Computed values

| crystal | space group | system | functional | remark | isotropic part of the ¹⁸⁹Os hyperfine tensor [MHz] |
|---|---|---|---|---|---|
| wurtzite ZnO | - | Os dopant on a Zn site, charge +1, spin 3/2, about Cs symmetry, nucleus: Os with 5 O at 1.96 to 2.25 Å, part of the defect and with the most spin | HSE06 | transition-metal guests' couplings missed their lab check; the ground state is unsure; much of the isotropic part may be the PAW potential's error; the PAW potential made test molecules' isotropic parts too large; the orbital term is left out, and may be large; the isotropic part lacks core polarization; in a test radical the isotropic part was over 25% off the all-electron value | 21.6 |
| rutile SnO2 | - | Os dopant on a Sn site, charge +1, spin 3/2, about D2h symmetry, nucleus: Os with 6 O at 1.96 to 1.98 Å, part of the defect and with the most spin | PBEsol on HSE06 geometries | transition-metal guests' couplings missed their lab check; much of the isotropic part may be the PAW potential's error; the PAW potential made test molecules' isotropic parts too large; the orbital term is left out, and may be large; the isotropic part lacks core polarization | -172 |
| rutile TiO2 | P42/mnm | Os on Ti's site, charge -1, spin 1/2, about C2h symmetry, nucleus: Os with 6 O at 2.00 to 2.06 Å, part of the defect and with the most spin | HSE06 | transition-metal guests' couplings missed their lab check; much of the isotropic part may be the PAW potential's error; the PAW potential made test molecules' isotropic parts too large; the orbital term is left out, and may be large; the isotropic part lacks core polarization; in a test radical the isotropic part was over 25% off the all-electron value | -330 |
| β-Si3N4 | - | Os dopant on a Si site, charge +2, spin 1, about Cs symmetry, nucleus: Os with 4 N at 1.81 to 1.89 Å, part of the defect and with the most spin | HSE06 | transition-metal guests' couplings missed their lab check; the ground state is unsure; much of the isotropic part may be the PAW potential's error; the PAW potential made test molecules' isotropic parts too large; the orbital term is left out, and may be large; the isotropic part lacks core polarization; in a test radical the isotropic part was over 25% off the all-electron value | -247 |